First-principles data

Within r²SCAN+SOC, a (11-20)-oriented surface of MgGa [P-6m2] (d_slab = 7.9 Å) is found to have a work function Φ of 3.12 eV.